Relaxed structures from a DFT study of an O vacancy near the interface of Al2O3 on In0.5Ga0.5As(110)

They can include metastable forms and reference structures, such as a clean host or a free molecule. Learned potentials proposed many of the starting structures, and made any amorphous part.

A reaction's end (Al60As54Ga30H5In24O89, charge +1), relaxed in r2SCAN:
262
Lattice="11.849 0 0 0 12.4576 0 0.4713 -0.3127 30.4117" pbc="T T T"
As 1.641 4.147 0.122
As 1.602 8.262 0.171
As 7.34 8.272 0.163
As 1.632 0.016 0.286
As 7.79 4.154 0.444
Ga 3.07 6.224 0.473
Ga 9.04 1.912 0.662
Ga 8.872 6.465 0.664
Ga 8.917 10.031 0.728
Ga 2.714 10.326 0.799
As 7.704 12.289 0.793
Ga 2.76 2.13 0.856
H 8.513 12.302 2.074
In 0.201 4.154 2.332
In 0.252 8.246 2.425
In 6.034 8.236 2.448
In 6.088 4.199 2.498
In 0.152 12.386 2.465
As 4.439 2.146 2.622
As 10.47 2.054 2.625
As 4.404 6.195 2.569
As 10.418 6.223 2.555
As 4.382 10.282 2.594
As 10.428 10.269 2.635
In 5.819 12.423 2.683
As 1.71 -0.03 4.595
Ga 8.975 2.05 4.634
As 1.67 4.15 4.555
As 7.643 4.14 4.611
Ga 3.097 6.188 4.645
Ga 9.014 6.218 4.626
As 1.715 8.251 4.609
As 7.611 8.272 4.568
Ga 8.969 10.346 4.645
As 7.579 -0.025 4.657
Ga 3.037 2.086 4.681
Ga 3.047 10.336 4.677
In 11.935 4.133 6.644
In 11.944 -0.015 6.652
As 4.418 2.07 6.741
As 10.341 2.052 6.697
In 6.036 4.136 6.694
As 4.429 6.199 6.716
As 10.345 6.21 6.712
In 6.031 8.27 6.668
In 11.933 8.286 6.658
As 4.439 10.353 6.713
As 10.341 10.369 6.696
In 6.015 -0.009 6.761
As 1.688 -0.01 8.736
Ga 3.028 6.22 8.747
As 7.621 -0.005 8.826
Ga 3.034 2.08 8.799
Ga 8.985 2.068 8.773
As 1.66 4.145 8.756
As 7.625 4.139 8.785
Ga 8.988 6.217 8.789
As 1.666 8.298 8.754
As 7.63 8.289 8.756
Ga 3.045 10.364 8.75
Ga 8.979 10.375 8.757
In 11.929 -0.004 10.795
In 6.009 4.151 10.848
As 4.415 6.22 10.788
In 6.022 8.278 10.821
As 4.452 10.368 10.783
As 10.314 10.379 10.832
In 6.005 0.013 10.895
As 4.41 2.077 10.878
As 10.328 2.078 10.856
In 11.94 4.142 10.861
As 10.337 6.221 10.889
In 11.934 8.311 10.85
As 1.746 -0.031 12.836
Ga 3.079 6.238 12.84
Ga 3.141 10.374 12.848
Ga 8.863 10.396 12.837
Ga 8.909 2.108 12.893
As 1.747 4.148 12.918
Ga 8.945 6.236 12.95
As 1.728 8.32 12.905
As 7.545 0.044 13.014
Ga 3.087 2.058 12.975
As 7.538 4.178 12.985
As 7.547 8.289 12.954
In 11.76 -0.037 14.661
As 10.239 10.338 14.834
As 10.402 2.137 14.858
As 4.551 10.487 14.91
In 12.01 4.166 14.979
As 4.337 6.228 14.963
As 10.415 6.237 14.979
In 11.934 8.384 14.951
In 5.911 4.122 15.081
In 5.969 8.277 15.073
As 4.37 2.018 15.166
In 6.245 0.08 15.344
Ga 2.772 10.507 16.551
Ga 2.606 6.499 16.689
As 1.256 0.05 16.892
Ga 2.612 2.068 16.939
As 7.851 3.957 16.919
Ga 9.03 6.103 17
Ga 8.982 10.354 16.952
Ga 9.46 1.97 17.121
As 7.61 8.145 17.154
As 1.39 8.551 17.183
As 1.421 4.302 17.305
As 7.853 0.076 17.479
H 3.635 10.997 17.967
H 7.16 3.999 18.263
O 3.565 6.569 18.335
O 10.418 10.006 18.278
O 10.679 2.808 18.436
O 9.965 5.555 18.821
O 3.333 1.279 18.948
Al 2.594 12.08 18.915
O 4.972 3.952 19.133
Al 11.291 4.416 19.059
O 10.521 0.422 19.189
Al 11.165 11.337 19.179
Al 3.798 5.193 19.389
O 5.196 8.958 19.53
Al 3.897 7.766 19.586
Al 7.126 8.419 19.601
O 1.022 11.153 19.648
Al 9.829 9.093 19.71
O 8.139 9.858 19.688
O 8.832 7.645 19.867
Al 10.931 1.875 19.992
Al 4.009 2.556 19.982
O 6.338 11.479 20.097
O 2.768 3.992 20.219
Al 9.012 6 20.252
O 3.351 11.071 20.315
H 0.954 1.595 20.362
O 5.92 2.211 20.436
Al 6.239 3.938 20.401
O 0.712 5.635 20.427
O 2.341 8.272 20.392
Al 4.992 10.467 20.433
O 7.362 5.324 20.506
O 4.568 6.406 20.492
Al 1.952 10.014 20.601
O 10.803 3.61 20.719
O 11.358 8.508 20.659
Al 6.334 0.591 20.788
O 10.187 10.707 20.765
Al 8.211 11.167 20.79
Al 0.813 7.323 20.921
O 8.066 0.49 21.153
O 6.748 7.897 21.368
Al 1.692 4.575 21.505
Al 5.973 6.265 21.589
O 3.511 2.054 21.67
O 10.639 1.234 21.75
Al 1.806 1.765 21.785
O 5.487 4.444 21.93
O 9.813 5.915 21.893
Al 11.212 9.897 22.007
O 5.225 0.318 22.079
O 1.213 9.927 22.186
O 5.072 10.068 22.177
Al 8.969 1.399 22.306
Al 10.164 4.181 22.283
O 7.843 10.427 22.411
O 1.111 3.187 22.522
Al 6.569 9.164 22.588
O 8.696 3.131 22.655
O 2.666 5.395 22.717
O 0.584 7.017 22.728
O 1.372 0.465 22.925
Al 4.806 1.888 22.997
Al 10.643 7.1 23.036
Al 11.419 0.39 23.097
O 5.215 6.566 23.144
O 10.437 8.827 23.189
O 11.041 11.194 23.322
Al 4.778 11.519 23.267
Al 4.376 4.978 23.359
O 8.961 0.39 23.754
O 11.108 4.346 23.752
O 2.915 8.122 23.839
Al 1.982 9.599 23.757
O 6.446 1.892 23.886
Al 1.994 6.56 23.928
O 4.269 3.347 24.027
Al 7.985 11.33 23.974
O 3.228 10.826 24.148
O 4.076 0.665 24.163
Al 7.542 3.262 24.158
O 6.226 8.645 24.209
O 6.286 11.631 24.195
Al 0.455 2.96 24.328
O 11.176 1.523 24.416
Al 4.567 7.605 24.404
Al 2.324 0.523 24.464
Al 10.722 9.984 24.621
O 6.825 4.699 24.702
O 10.133 6.678 24.658
O 2.057 2.197 24.936
O 3.651 5.97 24.918
O 0.696 9.613 24.928
O 8.873 10.209 24.979
Al 6.002 0.591 25.305
Al 9.489 1.248 25.279
Al 11.241 5.299 25.297
O 8.79 2.889 25.381
O 0.927 6.351 25.398
Al 3.69 2.742 25.573
O 12.101 3.806 25.887
Al 6.578 8.463 25.94
O 2.032 -0.238 26.021
O 7.73 0.426 25.988
Al 3.338 11.022 25.993
O 7.538 6.96 26.115
O 4.834 8.158 26.121
Al 9.286 6.995 26.199
O 5.024 1.772 26.338
Al 6.834 5.281 26.335
O 4.962 11.454 26.297
O 10.784 10.297 26.385
O 2.999 3.947 26.737
Al 3.791 5.571 26.663
O 10.208 5.609 26.795
O 2.534 9.694 26.828
Al 0.664 9.921 26.784
Al 8.998 10.07 26.812
O 10.083 1.406 26.919
O 7.15 9.79 26.948
Al 1.191 6.795 27.146
Al 8.984 3.03 27.193
O 5.372 5.432 27.153
Al 1.334 3.645 27.292
O 9.465 8.344 27.312
O 2.908 6.939 27.424
O 7.73 4.284 27.512
Al 3.746 8.54 27.515
O 12.159 8.251 27.591
Al 5.77 10.711 27.701
Al 1.754 0.285 27.826
Al 7.93 0.316 27.76
O 0.952 1.943 27.83
O 0.752 5.256 27.963
O 0.504 11.425 27.974
O 9.089 11.443 27.997
Al 4.962 1.183 28.089
O 3.407 0.482 28.197
O 6.285 -0.146 28.312
Al 11.097 1.834 28.277
O 8.028 1.969 28.301
O 10.411 3.483 28.354
Al 10.871 5.184 28.389
O 4.742 9.562 28.478
Al 10.685 8.232 28.649
Al 10.735 11.46 28.812
Al 6.931 3.3 28.877
O 5.406 2.547 29.037
O 10.52 6.586 29.377
O 10.705 0.682 29.528
O 10.592 9.793 29.511
H 4.618 5.923 29.745

A reaction's end (Al60As54Ga30H5In24O89, charge +1), relaxed in r2SCAN:
262
Lattice="11.849 0 0 0 12.4576 0 0.4713 -0.3127 30.4117" pbc="T T T"
As 1.662 4.163 0.112
As 1.626 8.27 0.158
As 7.35 8.264 0.167
As 1.649 0.031 0.292
As 7.811 4.14 0.435
Ga 3.095 6.233 0.461
Ga 9.058 1.896 0.661
Ga 8.882 6.453 0.659
Ga 8.931 10.015 0.733
Ga 2.797 2.15 0.828
Ga 2.741 10.336 0.771
As 7.723 12.277 0.798
H 8.537 12.288 2.076
In 0.23 4.163 2.321
In 0.278 8.252 2.413
In 6.115 4.206 2.491
As 10.442 6.23 2.541
In 6.052 8.248 2.451
In 0.176 12.393 2.471
As 10.497 2.063 2.616
As 4.466 2.156 2.605
As 4.432 6.204 2.558
As 4.403 10.297 2.576
As 10.455 10.274 2.63
In 5.844 -0.025 2.682
As 1.7 4.168 4.541
As 1.736 -0.012 4.602
As 7.614 -0.006 4.648
Ga 9.01 2.07 4.624
As 7.677 4.16 4.6
Ga 3.127 6.205 4.632
Ga 9.045 6.239 4.613
As 1.746 8.268 4.596
As 7.644 8.294 4.56
Ga 9.004 10.365 4.642
Ga 3.066 2.103 4.659
Ga 3.073 10.356 4.659
In 0.121 4.163 6.628
In 0.135 0.012 6.674
In 6.053 0.016 6.747
As 4.457 2.094 6.71
As 10.38 2.08 6.687
In 6.073 4.162 6.681
As 4.47 6.228 6.698
As 10.381 6.239 6.696
In 0.125 8.312 6.651
In 6.067 8.302 6.657
As 4.473 10.383 6.689
As 10.383 10.395 6.692
As 1.714 4.185 8.726
Ga 3.083 6.259 8.732
As 1.716 8.335 8.742
As 7.669 8.331 8.744
Ga 3.088 10.405 8.725
As 1.725 0.027 8.767
As 7.664 0.031 8.808
Ga 3.077 2.113 8.76
Ga 9.028 2.103 8.76
As 7.668 4.175 8.769
Ga 9.025 6.258 8.77
Ga 9.023 10.413 8.753
As 4.464 2.122 10.822
As 10.389 2.122 10.833
In 6.071 4.198 10.843
In 11.986 4.193 10.815
As 4.473 6.269 10.778
In 6.074 8.339 10.817
In 11.987 8.36 10.838
As 4.487 10.418 10.755
As 10.372 10.428 10.826
In 6.054 0.05 10.875
In 11.984 0.04 10.856
As 10.394 6.274 10.854
Ga 3.111 6.3 12.811
Ga 3.168 10.439 12.811
As 1.755 0.019 12.939
Ga 3.108 2.108 12.874
Ga 9.007 2.138 12.883
As 1.777 4.207 12.875
Ga 9.027 6.314 12.921
As 1.762 8.381 12.902
As 7.64 8.36 12.929
Ga 8.964 10.473 12.852
As 7.618 0.105 12.979
As 7.653 4.234 12.953
As 4.619 10.532 14.802
As 10.49 2.142 14.874
In 11.997 4.25 14.906
As 4.38 6.305 14.919
As 10.294 10.415 14.905
In 11.927 -0.017 14.969
As 4.462 2.126 15
In 5.987 4.234 14.994
As 10.465 6.351 14.984
In 6.026 8.341 15.006
In 12.033 8.489 15.005
In 6.28 0.1 15.27
Ga 2.591 2.348 16.55
Ga 2.666 6.591 16.661
Ga 3.196 10.556 16.747
As 7.866 4.025 16.89
Ga 9.05 6.162 16.986
Ga 8.914 10.357 16.958
As 1.71 0.141 17.074
Ga 9.438 2.025 17.076
As 1.43 4.423 17.229
As 7.565 8.161 17.151
As 1.573 8.705 17.191
As 7.81 0.129 17.452
H 4.245 10.76 17.924
H 7.136 4.091 18.207
O 3.616 6.529 18.311
O 10.314 9.978 18.304
O 10.715 2.831 18.408
H 4.294 0.903 18.461
O 9.984 5.583 18.836
O 10.448 0.422 19.116
Al 11.295 4.431 19.099
O 3.762 1.152 19.231
O 5.072 3.945 19.215
Al 10.965 11.298 19.273
Al 3.864 5.174 19.378
Al 2.114 0.023 19.535
Al 3.841 7.738 19.582
Al 7.021 8.404 19.62
O 5.132 8.934 19.562
Al 9.726 9.05 19.724
O 8.035 9.837 19.691
O 0.777 11.103 19.766
Al 10.812 1.868 19.947
O 8.729 7.619 19.867
O 6.246 11.491 20.112
Al 4.129 2.643 20.178
O 2.809 3.978 20.183
O 3.173 11.039 20.249
Al 9.007 5.994 20.262
O 0.659 5.517 20.413
O 2.255 8.174 20.368
Al 4.852 10.499 20.364
Al 6.317 3.947 20.505
O 4.534 6.401 20.513
Al 1.826 9.917 20.516
O 6.008 2.241 20.597
O 7.379 5.33 20.565
O 11.283 8.444 20.649
O 10.702 3.562 20.706
O 10.061 10.651 20.798
Al 8.094 11.116 20.825
Al 6.284 0.576 20.858
Al 0.739 7.233 20.909
O 8.027 0.434 21.18
O 6.681 7.89 21.396
Al 1.694 4.454 21.491
Al 5.92 6.273 21.636
O 10.633 1.162 21.702
Al 1.871 1.585 21.706
O 3.546 2.183 21.812
O 9.806 5.89 21.892
O 5.461 4.461 21.968
Al 11.175 9.86 22.001
O 5.138 0.315 22.113
O 4.976 10.082 22.132
O 1.171 9.851 22.16
Al 8.97 1.338 22.31
Al 10.134 4.15 22.285
O 1.07 3.032 22.417
O 7.758 10.394 22.438
Al 6.453 9.171 22.59
O 8.69 3.075 22.662
O 2.607 5.305 22.736
O 0.544 6.957 22.708
O 1.396 0.406 23.006
Al 10.613 7.073 23.041
Al 11.452 0.355 23.07
Al 4.805 1.884 23.093
O 5.155 6.551 23.187
O 10.417 8.798 23.202
O 11.017 11.17 23.3
Al 4.723 11.494 23.277
Al 4.328 4.957 23.395
O 11.134 4.317 23.714
Al 1.949 9.584 23.734
O 8.933 0.347 23.764
O 2.856 8.088 23.836
O 6.441 1.852 23.928
Al 1.944 6.518 23.92
Al 7.936 11.303 24.002
O 4.312 3.357 24.128
O 4.071 0.648 24.242
Al 7.546 3.214 24.173
O 6.126 8.656 24.219
O 3.214 10.782 24.168
O 6.233 11.595 24.203
Al 0.455 2.921 24.285
O 11.159 1.492 24.38
Al 4.496 7.594 24.435
Al 2.313 0.533 24.527
O 10.092 6.624 24.647
Al 10.701 9.973 24.619
O 6.894 4.687 24.686
O 3.578 5.952 24.932
O 0.677 9.615 24.925
O 2.056 2.213 24.958
O 8.847 10.175 24.982
Al 5.953 0.533 25.346
Al 9.498 1.203 25.27
Al 11.209 5.253 25.286
O 8.796 2.838 25.386
O 0.879 6.323 25.392
Al 3.693 2.731 25.641
O 12.064 3.759 25.863
Al 6.531 8.443 25.941
O 7.697 0.36 25.996
Al 3.317 10.985 26.003
O 2.033 -0.253 26.065
O 7.502 6.947 26.11
Al 9.253 6.965 26.187
O 4.791 8.123 26.156
Al 6.827 5.25 26.32
O 4.937 11.429 26.331
O 5.025 1.75 26.393
O 10.76 10.28 26.387
Al 3.755 5.551 26.674
O 2.971 3.929 26.779
O 10.169 5.572 26.785
O 2.507 9.667 26.846
Al 0.641 9.901 26.785
Al 8.971 10.039 26.812
O 10.073 1.345 26.916
O 7.119 9.759 26.955
O 5.347 5.376 27.108
Al 1.155 6.763 27.138
Al 8.966 2.989 27.189
Al 1.294 3.611 27.271
O 9.444 8.313 27.302
O 2.869 6.909 27.443
O 7.71 4.247 27.508
O 12.133 8.224 27.583
Al 3.705 8.513 27.552
Al 5.747 10.679 27.729
Al 7.911 0.274 27.765
O 0.937 1.916 27.839
Al 1.749 0.257 27.872
O 0.713 5.219 27.946
O 0.489 11.396 27.986
O 9.066 11.401 28.011
Al 4.962 1.157 28.135
O 3.4 0.479 28.24
O 6.272 -0.183 28.344
Al 11.082 1.794 28.269
O 8.012 1.931 28.298
O 10.392 3.442 28.339
Al 10.836 5.149 28.376
O 4.71 9.539 28.509
Al 10.661 8.204 28.638
Al 10.717 11.428 28.81
Al 6.93 3.269 28.888
O 5.409 2.515 29.096
O 10.504 6.557 29.366
O 10.696 0.652 29.529
O 10.585 9.76 29.509
H 4.646 5.935 29.734

A reaction's end (Al60As54Ga30H5In24O89, charge +1), relaxed in r2SCAN:
262
Lattice="11.849 0 0 0 12.4576 0 0.4713 -0.3127 30.4117" pbc="T T T"
As 1.635 4.146 0.127
As 1.599 8.259 0.167
As 7.343 8.272 0.158
As 1.62 0.014 0.303
As 7.805 4.161 0.443
Ga 3.067 6.22 0.473
Ga 9.048 1.917 0.661
Ga 8.879 6.469 0.662
Ga 8.918 10.034 0.725
Ga 2.711 10.322 0.798
As 7.708 12.293 0.791
Ga 2.748 2.127 0.866
H 8.516 12.304 2.073
In 0.198 4.152 2.338
In 0.25 8.243 2.423
In 6.031 8.231 2.442
In 6.085 4.193 2.488
In 0.138 12.378 2.48
As 4.435 2.14 2.622
As 10.466 2.052 2.63
As 4.402 6.189 2.566
As 10.417 6.222 2.555
As 4.378 10.277 2.59
As 10.421 10.261 2.639
In 5.817 12.417 2.678
As 1.701 -0.042 4.606
Ga 8.967 2.04 4.634
As 1.664 4.14 4.558
As 7.633 4.129 4.605
Ga 3.092 6.177 4.644
Ga 9.005 6.207 4.623
As 1.711 8.241 4.606
As 7.601 8.261 4.567
Ga 8.96 10.334 4.648
As 7.572 -0.036 4.655
Ga 3.029 2.074 4.682
Ga 3.041 10.326 4.674
In 11.926 4.117 6.646
In 11.936 -0.034 6.671
As 10.333 2.035 6.695
As 4.405 2.05 6.743
In 6.023 4.117 6.686
As 4.419 6.182 6.716
As 10.334 6.192 6.706
In 6.02 8.254 6.667
In 11.924 8.268 6.652
As 4.428 10.338 6.709
As 10.331 10.35 6.699
In 6.004 -0.026 6.756
As 1.656 8.274 8.745
Ga 3.032 10.341 8.745
As 1.669 -0.036 8.765
As 7.605 -0.027 8.822
Ga 8.972 2.042 8.764
Ga 3.018 2.052 8.803
As 1.652 4.121 8.758
As 7.609 4.112 8.776
Ga 3.019 6.197 8.751
Ga 8.97 6.191 8.78
As 7.614 8.266 8.757
Ga 8.963 10.353 8.759
In 11.919 -0.038 10.842
As 10.317 2.043 10.842
In 5.993 4.113 10.84
As 4.403 6.189 10.797
In 6.006 8.254 10.825
In 11.913 8.282 10.831
As 4.429 10.34 10.777
As 10.298 10.351 10.834
In 5.984 -0.018 10.888
As 4.384 2.044 10.884
In 11.926 4.11 10.859
As 10.326 6.188 10.868
Ga 3.045 6.213 12.84
Ga 3.111 10.341 12.84
Ga 8.853 10.37 12.842
As 1.707 -0.069 12.91
Ga 8.909 2.049 12.876
As 1.722 4.117 12.924
Ga 8.935 6.19 12.922
As 7.551 8.245 12.948
As 1.697 8.29 12.881
As 7.523 0.004 13.007
Ga 3.053 2.019 12.982
As 7.538 4.13 12.964
In 11.795 -0.104 14.834
As 10.414 2.075 14.839
In 11.912 8.341 14.927
As 10.222 10.302 14.85
As 4.513 10.402 14.875
In 5.861 4.125 15.014
In 11.988 4.131 14.99
As 4.274 6.205 14.976
As 10.386 6.199 14.956
In 5.953 8.231 15.049
As 4.378 1.999 15.14
In 6.175 -0.001 15.311
Ga 2.539 6.46 16.728
Ga 2.952 10.291 16.725
As 1.523 -0.095 16.948
As 7.764 3.999 16.851
Ga 8.947 10.323 16.948
Ga 2.726 2.008 16.992
Ga 9.253 1.969 16.966
Ga 8.987 6.121 16.965
As 7.562 8.136 17.166
As 1.303 8.48 17.171
As 1.39 4.205 17.33
As 7.778 0.036 17.444
H 3.89 10.421 18.001
H 7.106 3.978 18.208
O 3.559 6.6 18.34
O 10.384 9.987 18.29
O 10.362 2.798 18.384
O 9.935 5.573 18.779
O 3.406 1.399 18.928
Al 11.162 4.327 18.905
O 10.581 0.415 19.102
O 5.014 4.031 19.148
Al 2.31 -0.044 19.231
Al 11.107 11.3 19.218
Al 3.814 5.246 19.411
Al 3.904 7.812 19.578
Al 7.102 8.432 19.624
O 5.213 8.991 19.576
Al 9.804 9.089 19.729
O 8.114 9.866 19.695
O 0.919 11.168 19.771
Al 10.635 1.887 19.916
O 8.814 7.654 19.879
Al 4.074 2.642 19.995
O 6.338 11.527 20.094
O 2.806 4.02 20.218
Al 9.034 6.016 20.245
O 3.306 11.211 20.286
H 1.38 1.154 20.393
O 5.983 2.264 20.409
Al 6.277 3.989 20.411
O 2.362 8.339 20.381
Al 4.954 10.55 20.38
O 7.389 5.358 20.525
O 0.789 5.699 20.489
O 4.571 6.46 20.51
O 10.789 3.599 20.636
Al 1.967 10.063 20.608
O 11.35 8.527 20.681
Al 6.362 0.642 20.772
O 10.146 10.718 20.777
Al 8.181 11.177 20.794
Al 0.845 7.372 20.945
O 8.102 0.523 21.124
O 6.747 7.922 21.397
Al 1.715 4.583 21.495
Al 5.974 6.299 21.613
O 10.642 1.237 21.691
O 3.616 2.13 21.697
Al 1.947 1.723 21.831
O 5.497 4.476 21.936
O 9.866 5.923 21.868
Al 11.225 9.917 22.003
O 5.289 0.373 22.092
O 5.037 10.136 22.142
Al 10.223 4.193 22.244
O 1.236 9.937 22.198
Al 8.984 1.403 22.326
O 1.116 3.133 22.433
O 7.815 10.458 22.415
O 8.752 3.145 22.646
Al 6.522 9.211 22.58
O 2.658 5.369 22.763
O 0.613 7.083 22.759
Al 11.466 0.411 23.049
O 1.425 0.453 22.959
Al 4.876 1.934 23.03
Al 10.669 7.13 23.026
O 5.217 6.582 23.169
O 10.447 8.857 23.198
O 11.059 11.225 23.305
Al 4.794 11.569 23.263
Al 4.378 4.999 23.377
O 11.181 4.365 23.708
O 8.97 0.394 23.757
Al 2.001 9.624 23.767
O 6.502 1.922 23.907
Al 2.003 6.581 23.94
O 2.932 8.145 23.858
Al 7.987 11.341 23.983
O 4.326 3.378 24.067
O 4.11 0.696 24.162
Al 7.601 3.291 24.159
O 6.196 8.696 24.209
O 3.239 10.866 24.166
O 6.292 11.65 24.21
Al 0.485 2.966 24.302
O 11.191 1.542 24.365
Al 4.571 7.622 24.43
Al 2.363 0.522 24.497
O 10.149 6.674 24.637
Al 10.741 10.018 24.618
O 6.902 4.736 24.689
O 2.087 2.216 24.914
O 3.657 5.993 24.937
O 0.715 9.655 24.935
O 8.887 10.226 24.98
Al 6.027 0.603 25.329
Al 9.524 1.253 25.273
Al 11.265 5.307 25.28
O 8.843 2.901 25.375
O 0.941 6.365 25.408
Al 3.713 2.76 25.591
O 12.116 3.806 25.868
Al 6.591 8.491 25.935
O 7.753 0.438 25.994
Al 3.362 11.027 26.015
O 2.08 -0.209 26.064
O 7.555 6.99 26.101
O 4.855 8.166 26.147
Al 9.307 7.009 26.18
Al 6.866 5.303 26.325
O 4.982 11.47 26.32
O 5.038 1.777 26.352
O 10.798 10.319 26.386
O 3.01 3.957 26.747
Al 3.808 5.581 26.676
O 10.228 5.62 26.779
O 2.551 9.699 26.839
Al 0.678 9.936 26.791
Al 9.016 10.083 26.813
O 10.121 1.407 26.908
O 7.167 9.808 26.953
O 5.396 5.422 27.134
Al 9.017 3.043 27.184
Al 1.207 6.807 27.154
Al 1.339 3.653 27.285
O 9.486 8.354 27.3
O 2.925 6.947 27.442
O 7.764 4.301 27.5
Al 3.763 8.55 27.536
O 12.173 8.264 27.59
Al 5.791 10.725 27.721
Al 7.954 0.328 27.766
O 0.975 1.952 27.834
Al 1.784 0.295 27.87
O 0.764 5.262 27.958
O 0.523 11.433 27.982
O 9.107 11.453 28.003
Al 4.988 1.2 28.11
O 3.434 0.505 28.25
O 6.312 -0.131 28.326
Al 11.119 1.839 28.277
O 8.059 1.985 28.291
O 10.436 3.49 28.343
Al 10.882 5.195 28.378
O 4.757 9.579 28.496
Al 10.697 8.24 28.645
Al 10.752 11.467 28.817
Al 6.964 3.32 28.867
O 5.44 2.573 29.036
O 10.528 6.594 29.369
O 10.718 0.691 29.529
O 10.601 9.798 29.51
H 4.61 5.917 29.739
